At the r²SCAN+rVV10 level, the reaction BH3(g) + H* → BH2* + H2(g) (exchange with a surface group; the two bonds swap partners) at a surface Si atom on H-passivated Si(001)-(2×1) with one P atom immediately below the reaction site (cell cross-section 2.36 nm² parallel to the surface) shows a zero-point correction to the adsorption energy before reaction of 0.13 eV and a zero-point correction to the reaction energy (from the separated reactants to the separated products) of -0.13 eV.

At the r²SCAN ΔSCF on r²SCAN+rVV10 geometries level, a C atom (in C14H17Ru; bonded to H and 2 C, and to 2 Ru of the surface) of reacted Ru(EtCp)2 (split into C14H17Ru (on Al and Ru) and H (on Ru)) on clean RuAl(110) (adsorbate coverage of 1.00 per nm²) (remark: its lab check passed, but had no case like this; other products may be lower) shows a core-level C 1s binding energy (from the Fermi level, calibrated to one measured line) of 284.63 eV.

At the HSE level, an As substitutional on B in cubic BP (zero net charge) (remark: rough, as its electronic state depends on the k-points; the force constants are rough) shows a stretching force constant between As and P (the 4 nearest P) of 10.3 eV/Å².

According to ωB97M-V//ωB97X-D3(BJ), the gas-phase dissociation Ga(vinyl)3⁻ → Ga(vinyl)2⁻ + C2H3 (remark: not checked against measurements) has a dissociation energy at 0 K of 2.54 eV.

According to ωB97X-D3(BJ), gaseous MgEt(NH2)⁺ (doublet, cation of: amido(ethyl)magnesium) has a zero-point energy of 2.339 eV.

According to ωB97M-V//ωB97X-D3(BJ), the gas-phase dissociation SiO⁻ → Si + O⁻ (remark: not checked against measurements; more diffuse functions might bind the anion more) has a dissociation energy at 0 K of 6.78 eV.

At the PBE0-D3(BJ)//ωB97X-D3(BJ) level, a gas-phase oxidative-addition intermediate (reactants RhH(CO)3 + H2, product RhH3(CO)3) (singlet state, old and new bonds both present) (remark: not checked against measurements) shows an enthalpy at 298 K relative to the separated reactants of -4.3 kJ/mol.

According to rev-vdW-DF2, the dissociation of adsorbed CH2 into adsorbed CH and H on Pt(111) has a C-H distance in the transition state (breaking bond) of 1.35 Å, a magnitude of the transition state's imaginary frequency (rigid slab) of 371 cm-1, a net Bader charge on the adsorbate in the transition state of -0.10 e and a zero-point correction to the forward barrier of -0.12 eV.

According to ωB97X-D3(BJ), gaseous SiCl(OMe)2⁻ (singlet, anion of: chlorodimethoxosilicon) has a Si-Cl distance of 2.327 Å, a shortest Si-O distance (center to ligand) of 1.694 Å, a longest Si-O distance (center to ligand) of 1.721 Å, a smallest Cl-Si-O angle of 95 degrees, a largest Cl-Si-O angle of 98 degrees and a O-Si-O angle of 98 degrees.

At the r²SCAN level, Si-doped monoclinic HfO2 (P21/c) with 3.12% of cation sites doped and uncompensated O vacancies on 3.12% of O sites (unstressed, disorder represented by a single Hf31SiO62 quasirandom cell) (remark: not checked against measurements) shows a shortest edge of the pseudocubic cell of 5.129 Å, a middle edge of the pseudocubic cell of 5.152 Å and a longest edge of the pseudocubic cell of 5.310 Å.

According to RPBE on rescaled r²SCAN geometries, a free-standing (0001) slab, 0.64 nm thick, of Ru (P63/mmc) (3-atomic-layer slab, ordered F adsorption on the top side at a coverage of 7.9 × 10¹⁴ atoms/cm², conduction along [1-100] at 300 K) (remark: not checked against measurements) has a ballistic conductance per width (Fermi level shifted by -0.2 eV) of 12.4 G₀/nm, a ballistic conductance per width (Fermi level shifted by -0.1 eV) of 12.1 G₀/nm, a ballistic conductance per width (Fermi level shifted by +0.1 eV) of 11.8 G₀/nm and a ballistic conductance per width (Fermi level shifted by +0.2 eV) of 11.8 G₀/nm.

At the r²SCAN-D4/SMD//B3LYP-D4 level, the aqueous cleavage of the Si-N bond of Si(NH2)2F-NHSiH3 (a cluster model of silicon nitride) by H3PO4 with H3O⁺ (3 further explicit waters, etchant at 1 mol/L, its parts already together, associative path) (remark: this method missed its lab check) shows a Gibbs energy of the fourth transition state relative to the separated reactants (H transfer, 25 °C) of -92.4 kJ/mol, a Gibbs energy of the fourth intermediate relative to the separated reactants (adduct, 25 °C) of -122.0 kJ/mol, a Gibbs energy of the fifth intermediate relative to the separated reactants (adduct, 25 °C) of -135.3 kJ/mol, a Gibbs energy of the sixth transition state relative to the separated reactants (Si-N breaks, 25 °C) of -93.6 kJ/mol and a Gibbs energy of the product complex relative to the separated reactants (25 °C) of -134.7 kJ/mol.

At the r²SCAN level, an O atom (bonded to 3 In; 3.55 Å from the defect) at an O vacancy (charge 0; the missing O was bonded to 3 In and 1 Zn; nearest metals In at 1.7 Å, In at 1.9 Å, Zn at 2.2 Å, In at 2.7 Å and In at 3.5 Å) in a-In–Ga–Zn–O with cation ratio In:Ga:Zn = 5:1:3 (remark: not checked against measurements; a learned potential made the glass; with the core hole its sign may differ) shows an initial-state O 1s binding-energy shift (relative to its element's mean in the defect-free film) of -0.19 eV and an initial-state O 1s binding-energy shift (relative to the same atom without the defect) of 0.08 eV.

At the HSE06 on r²SCAN+rVV10 geometries level, a freestanding (100)-oriented cubic fluorite CeO2 (Fm-3m) film 5 cation layers thick (without adsorbed species) (remark: not checked against measurements; the k-mesh can miss a band edge) shows an ionisation energy (mean of both faces) of 7.87 eV, an electron affinity (mean of both faces) of 4.69 eV and a calculated band gap (counting any surface states) of 3.18 eV.

At the r²SCAN level, an O-O dimer formed by self-trapped holes (peroxide, defect charge +2) in a-InGaZnO4 prepared at a cooling rate of 3 K/ps (on atoms within a few Å of an O site at the top of the valence band, originally bonded to Ga at 1.86 Å, Zn at 2.01 Å, Ga at 2.08 Å, Zn at 2.16 Å, Fermi level at the conduction band minimum, against the perfect film) (remark: a learned potential made the glass; not checked against measurements, and a related check on crystals missed; one site in one model; includes a lasting rearrangement of the glass; the holes would rather be in the valence band) shows a formation energy (charge +2) of 3.02 eV.

According to GGA-PBEsol, the band of the umbrella of GeH3 bonded to Si (mixed with the umbrella of GeH3 bonded to Ge; one mode per cell) at the reacting site after the step Ge2H6(g) → GeH3* + GeH3* (at neighbouring atoms of two dimers in one row (bare Si and bare Ge)) on otherwise H-terminated Si(001)-2×1 (cell covering 2.4 square nanometres) (remark: not checked against measurements; the product may have lower forms; rough, from few k-points) has an infrared intensity (per cell, summed over both in-plane directions) of 240 km/mol.

At the transition-state theory on r²SCAN+rVV10 with PBEsol's prefactor level, a single Cu adatom at a close-packed step, with W in every second site of its edge, of Cu(100) (remark: this method missed its lab check on barriers; the added element's arrangement is assumed) shows a rate per path of hopping on the terrace (25 °C) of 35 s⁻¹, a rate per path of hopping on the terrace (100 °C) of 5700 s⁻¹, a rate per path of hopping on the terrace (250 °C) of 1.9e+06 s⁻¹ and a rate per path of hopping on the terrace (400 °C) of 4.8e+07 s⁻¹.

According to DD-r²SCAN, a vacancy on the Ga sublattice in β-Ga2O3 (4-coordinate Ga site, mean Ga–O bond length 1.84 Å, spin-only moments 2 μB (charge -1) and 1 μB (charge -2), charge -2 in a higher-lying local minimum) (remark: one charge is never the lowest (negative U); such barriers missed their lab check, and real ones can be far lower) has a Marcus capture barrier (electron capture at charge -1) of 0.23 eV.

According to r²SCAN, Li on Al's site in wurtzite AlN (P63mc) (charge -2) (remark: such values missed their lab check) has an initial-state N 1s binding-energy shift from the perfect crystal (mean over 3 atoms 2.0 Å from the defect's centre) of -2.11 eV and an initial-state N 1s binding-energy shift from the perfect crystal (one atom 2.1 Å from the defect's centre) of -1.98 eV.

According to DD-PBE0 on HSE06 geometries, a H–O defect pair (H_i–O_i) in monoclinic HfO2 (P21/c) (charge 0, spin 1/2, about C1 symmetry, nucleus: O with 3 Hf at 2.03 to 2.11 Å, 2.35 Å from the atom with the most spin) (remark: this charge is never the stable one) has an isotropic ¹⁷O hyperfine coupling a of -25.0 MHz, an axial ¹⁷O hyperfine coupling b (A∥ = a + 2b) of -13.2 MHz, a quadrupole coupling eQVzz/h of ¹⁷O of 1.03 MHz and a net spin on the atom (in its Voronoi cell) of 0.075 electrons.

According to r²SCAN+rVV10, a freestanding GaN thin film with (10-10) orientation and 6 cation layers derived from the wurtzite structure (P63mc) (2 adsorbed HF per face in a 2×1 cell (33 Å²)) (remark: not checked against measurements) has a mean bond length in cation layer 1 (counted from the surface, mean of both faces) of 1.918 Å, a mean bond length in cation layer 2 (counted from the surface, mean of both faces) of 1.948 Å and a mean bond length in cation layer 3 (counted from the surface, mean of both faces) of 1.948 Å.

According to transition-state theory with Eckart tunneling on r²SCAN-D4//ωB97X-D3(BJ), CuCl + N2H4 → Cu(NH2)2Cl (gas phase, oxidative addition) (remark: the same calculation in ωB97M-V missed its lab check on rates; spin-contaminated; may be far slower at low pressure; the pair may be trapped as a complex) has a log10 of the rate constant in cm³ molecule⁻¹ s⁻¹ (100 °C, high-pressure limit) of -9.3, a log10 of the rate constant in cm³ molecule⁻¹ s⁻¹ (200 °C, high-pressure limit) of -9.3, a log10 of the rate constant in cm³ molecule⁻¹ s⁻¹ (300 °C, high-pressure limit) of -9.3 and a log10 of the rate constant in cm³ molecule⁻¹ s⁻¹ (400 °C, high-pressure limit) of -9.2.

At the optB88-vdW//rev-vdW-DF2 level, the reaction Al(CH3)3* → Al(CH3)2* + CH3* on Al/Ni-terminated NiAl(110) precovered with 1.2 acac per nm² (1.64 nm² cell, acac: acetylacetonate) (remark: the same calculation in rev-vdW-DF2 missed its lab check on clean surfaces' barriers) shows an activation barrier from the adsorbed reactant of 0.23 eV and an energy of the transition state relative to the gas-phase reactant of -0.86 eV.

At the CCSD(T)//ωB97X-D3(BJ) level, the gas-phase ion-pair formation e⁻ + RuCpH → RuH⁺ + Cp⁻ + e⁻ (remark: not checked against measurements; some of this molecule's thresholds have a large triples correction; a ground state's spin is unsure) shows a thermochemical threshold energy at 0 K of 10.42 eV.

According to r²SCAN, InP (F-43m) (under (110)[001] shear, all other stress components relaxed) has a distance between the In-P neighbours that the load stretches most (at 17.5% shear strain) of 2.653 Å, a distance between the In-P neighbours that the load stretches most (at 21% shear strain) of 2.677 Å, a distance between the In-P neighbours that the load stretches most (at 24.5% shear strain) of 2.703 Å, a distance between the In-P neighbours that the load stretches most (at 26.2% shear strain) of 2.713 Å, a distance between the In-P neighbours that the load stretches most (at 27.1% shear strain) of 2.715 Å and a distance between the In-P neighbours that the load stretches most (at 28% shear strain) of 2.705 Å.

According to r²SCAN on r²SCAN+rVV10 geometries, the reaction Si-O + HF → Si-F + H-O of one molecule with one Si-O bond in vitreous SiO2 (minimum over the sampled bonds of this type) (remark: barely checked against measurements; a learned potential made the glass; probably about 0.2 eV too low, to judge by coupled cluster on molecules) has a transition-state energy (relative to the free gas and the empty glass) of 0.57 eV.

According to B2GP-PLYP-D3(BJ)//ωB97X-D3(BJ), NiHF → NiF + H (gas phase) (remark: not checked against measurements) has a bond dissociation energy at 0 K of 2.35 eV.

According to B3LYP-D4/C-PCM with no outer waters, aqueous [Mn(H2PO4)(H2O)5]⁺ (octahedral, sextet, ligand bound by 1 phosphoryl O, protonated at phosphoryl O ×2; ligand, in any protonation state: phosphate) has a O-H bond length of the most positive H of 0.973 Å, a zero-point energy of 417.9 kJ/mol and a coordination number of Mn of 6.

At the r²SCAN+rVV10 on rescaled PBEsol geometries level, the [1-11] step on the (110) surface of MoSi2 (C11b structure, unreconstructed, one layer high, from the vicinal (2 1 -1) surface with terraces 5.9 Å wide, second lowest-energy edge termination in PBEsol at midway chemical potentials, whose least coordinated atom is Si with 5 neighbours, with 1 more Si atom per period than the crystal and its terraces would have) (remark: such dipoles came out smaller than the few measured ones) shows a step dipole moment per period (positive if it lowers the work function) of -0.728 D.

At the transition-state theory on optB88-vdW//r²SCAN+rVV10 level, HfCl4 adsorbed on a full inhibitor layer of butanethiol (bound by BuSH → C4H9* + S* + ½ H2; 2.7 per nm²) on clean W(110) surface (surface cell area 1.48 nm², p = 10 Pa) (remark: not checked against measurements; with estimated vibrations) shows a log10 of the equilibrium fractional coverage by the intact molecule, ignoring reactions (250 °C) of -6.5.

At the ωB97M-V without VV10//ωB97X-D3(BJ) level, gaseous SbH2 (name: antimony dihydride) (remark: not checked against measurements) shows a mean static electronic polarizability of 6.85 Å³.

According to HSE06 ΔSCF, a Si atom (bonded to 3 N at 1.83 to 1.91 Å; 0.0 Å from the defect's centre; 6.9 Å into the amorphous Si3N4 from the interface) at a Si dangling bond (backed by three N) (charge -1; 6.9 Å into the amorphous Si3N4 from the interface) in a stack of SiO2/Si3N4 interface (remark: atoms' shifts narrowly missed their lab check; one small model of the interface; the frozen core made Si's shifts 12% too large in test molecules) has a core-level Si 2p binding-energy shift (relative to the same atom without the defect) of -1.94 eV.